DFT results

Crystal & System & Theory & Remark & Result \\
\hline
V_O with added F near the a-ZrO2/a-Al2O3 interface & a-Al2O3 side of interface 1, d = 0.1 Å & r2SCAN & one site in one model; a metastable level in HSE06; the glass itself may hold the carrier; the defect moves or rebonds away from this site; includes a wider rearrangement of the stack; the same calculation in HSE06 missed its lab check & transition level above valence band of amorphous ZrO2 (+1/0) 3.81 eV \\
oxygen vacancy near the a-ZrO2/a-SiO2 interface & site in the amorphous ZrO2 film, 4.0 Å off interface 2, CN = 3 (Zr) & r2SCAN & one site in one model; a nearby site is lower; a lower state of another sort isn't counted; a lower structure may be missing; the same calculation in HSE06 missed its lab check & transition level above valence band of amorphous ZrO2 (+2/+1) 2.15 eV \\